First-principles data

crystal; space group; system; method; remark; result
MoC; P-6m2, No. 187; glide on (0001) with slip vector 1/3[11-20]; PBEsol on r²SCAN geometries; not checked against measurements; unstable stacking fault energy (relaxed only along the normal) 3924 mJ/m²
NiAl; Pm-3m, No. 221; [001](110) slip, 2% in-plane biaxial compression; DFT (r2SCAN); not checked against measurements; "unstable stacking fault energy (also relaxed sideways) 816 mJ/m²; fraction of the slip at the energy's maximum (also relaxed sideways) 0.7"
ZnS; F-43m, No. 216; glide on (110) with slip vector 1/2[1-10]; LDA on r²SCAN geometries; not checked against measurements; unstable stacking fault energy (also relaxed sideways) 1146 mJ/m²
BN; F-43m, No. 216; glide on (111) with slip vector 1/6[11-2], glide set; HSE06 on r²SCAN geometries; not checked against measurements; "unstable stacking fault energy (relaxed only along the normal) 3695 mJ/m²; fault energy after the whole slip (relaxed only along the normal) 209 mJ/m²"
InN; P63mc, No. 186; glide on (0001) with slip vector 1/3[1-100], glide set, electron-doped to 10×10²⁰ e⁻/cm³; DFT (r2SCAN); not checked against measurements; "unstable stacking fault energy (relaxed only along the normal) 1439 mJ/m²; fraction of the slip at the energy's maximum (relaxed only along the normal) 0.5; greatest restoring stress (relaxed only along the normal) 22.57 GPa; fault energy after the whole slip (relaxed only along the normal) 70.0 mJ/m²"
SiC; P63mc, No. 186; glide on (0001) with slip vector 1/3[2-1-10], 4H polytype, shuffle set, free-electron concentration 2×10²⁰ cm⁻³; HSE06 on r²SCAN geometries; not checked against measurements; unstable stacking fault energy (relaxed only along the normal) 4270 mJ/m²
InP; F-43m, No. 216; glide on (111) with slip vector 1/2[1-10], glide set; PBEsol on r²SCAN geometries; not checked against measurements; unstable stacking fault energy (also relaxed sideways) 1105 mJ/m²
CoSi2; Fm-3m, No. 225; glide on (111) with slip vector 1/2[1-10], interplanar spacing at the slip plane 1.54 Å, 3% compressive strain normal to the slip plane, work against the constant normal stress included; RPBE on r²SCAN geometries; not checked against measurements; unstable stacking fault energy (relaxed only along the normal) 1568 mJ/m²
Os; P63/mmc, No. 194; glide on (10-11) with slip vector 1/3[-12-10]; LDA on r²SCAN geometries; not checked against measurements; unstable stacking fault energy (also relaxed sideways) 2047 mJ/m²
Al3Sc; Pm-3m, No. 221; glide on (111) with slip vector 1/2[1-10], glide-plane interlayer distance 2.34 Å, biaxially stretched by 2% parallel to the slip plane; PBEsol on r²SCAN geometries; not checked against measurements; unstable stacking fault energy (also relaxed sideways) 664 mJ/m²
Ru; P63/mmc, No. 194; glide on (11-22) with slip vector 1/3[-1-123]; LDA on r²SCAN geometries; not checked against measurements; unstable stacking fault energy (relaxed only along the normal) 2713 mJ/m²
TiSi2; P6222, No. 180; [0001](01-10) slip, cut between adjacent atomic planes with a spacing of 0.66 Å; LDA on r²SCAN geometries; not checked against measurements; unstable stacking fault energy (relaxed only along the normal) 2795 mJ/m²
Cu3Au; Pm-3m, No. 221; glide on (111) with slip vector 1/2[1-10], interplanar spacing at the slip plane 2.09 Å, 3% compressive strain normal to the slip plane, work against the constant normal stress included; RPBE on r²SCAN geometries; not checked against measurements; unstable stacking fault energy (also relaxed sideways) 319 mJ/m²
GaN; P63mc, No. 186; glide on (10-10) with slip vector 1/3[-12-10], glide between the more closely spaced pair of atomic layers, 0.92 Å apart; DFT (r2SCAN); not checked against measurements; "unstable stacking fault energy (also relaxed sideways) 2734 mJ/m²; fraction of the slip at the energy's maximum (also relaxed sideways) 0.5"
CdTe; F-43m, No. 216; glide on (111) with slip vector 1/2[1-10], shuffle set; PBEsol on r²SCAN geometries; not checked against measurements; unstable stacking fault energy (also relaxed sideways) 388 mJ/m²
BAs; F-43m, No. 216; glide on (111) with slip vector 1/2[1-10], shuffle plane, p-type with a carrier density of 2×10²⁰ cm⁻³; LDA on r²SCAN geometries; not checked against measurements; unstable stacking fault energy (relaxed only along the normal) 3014 mJ/m²